| Formula | Symmetry | Case | Functional | Remark | Result | measured |
|---|---|---|---|---|---|---|
| CrMo3C2N2(11-20) | P3m1 | slab thickness = 7.0 Å | r2SCAN meta-GGA | doubtful | mean nearest-neighbour (NN) spacing 2.034 Å; slab thickness between the outermost nuclei 5.654 Å; shortest interatomic distance 1.912 Å | - |
| theta-Al2O3 | C2/m | Re substituting for Al (4-fold site), 4.17% Re | HSE06 hybrid DFT | - | theoretical widest band gap in the vicinity of the Fermi level 3.043 eV; theoretical HOMO-LUMO energy gap ΔEHL 3.043 eV; total magnetic moment per cell 2 μ_B; largest local magnetic moment (spin contribution) 1.093 μ_B | undoped Al2O3 (θ, C2/m): band gap 7.4 eV |
| Y5Bi4S | I4/m | neutral S_Bi, 30-atom cell, μi = μi(pure element) | MACE-MPA-0 (machine-learned potential) | - | formation energy -1.68 eV | - |
| TiZn(1 0 1) | P4/mmm | slab thickness = 13.5 Å | LDA (VWN) | - | theoretical bandgap 0.00 eV | - |
| HfTiNi2Si2(1 0 0) | Pmn2_1 | slab thickness = 5.5 Å | r2SCAN meta-GGA | - | density of states within about 0.2 eV of the Fermi energy 0.889 states/eV per atom | - |
| SrMgTiPt2(1 0 0) | I-4m2 | slab thickness = 6.4 Å | r2SCAN meta-GGA | - | theoretical bandgap 0.00 eV | - |
| Zr2TiPdTe8 | Pm | - | SevenNet-l3i5 (machine-learned potential) | doubtful: it includes the strain energy of another functional's geometry | E_form -0.68 eV atom⁻¹ | - |
| Rb4Zn2PbSn | Amm2 | - | vdW-DF3-opt1 | - | orientationally averaged effective hole mass (harmonic average) 0.992 m_e | - |
| CdZnTe2 | P-4m2 | Mn substituting for Zn, 1 in 8 | HSE06 hybrid DFT | - | theoretical widest band gap in the vicinity of the Fermi level 1.706 eV; theoretical HOMO-LUMO energy gap ΔEHL 1.706 eV; total magnetic moment per cell 5 μ_B; largest local magnetic moment (spin contribution) 4.631 μ_B | - |
| Ca4PdAu2Ag(11-20) | R-3m | slab thickness = 5.0 Å | r2SCAN meta-GGA | - | density of states within about 0.2 eV of the Fermi energy 0.511 states/eV per atom | - |
| LaFeSi3 | I4mm | - | r2SCAN meta-GGA | - | density of states within about 0.2 eV of the Fermi energy 0.440 states/eV per atom | - |
| Ca5Pb3 | P6_3/mcm | - | BEEF-vdW | - | density of states within about 0.4 eV of the Fermi energy 0.677 states/eV per atom | - |
| Sc6Al2PO11 | P1 | long dopant–dopant distance | HSE06 hybrid DFT | - | lattice parameter along the a axis 8.587 Å; unit-cell edge length b 8.778 Å; c-axis length 8.585 Å; d_min(P–P) 3.980 Å | - |
| ZrIrAs(1 0 0) | Imm2 | slab thickness = 4.1 Å | vdW-DF-cx | - | density of states within about 0.2 eV of the Fermi energy 0.797 states/eV per atom | - |
| HfRh2Ga | I4/mmm | Ni substituting for Rh, 1 in 16 | r2SCAN meta-GGA | - | energy of substitution 1.17 eV | - |
| BeB2C2 | Pmmn | neutral Va_C (site 2 of 3), 40-atom supercell | r2SCAN meta-GGA | - | theoretical HOMO-LUMO energy gap ΔEHL 0.000 eV | - |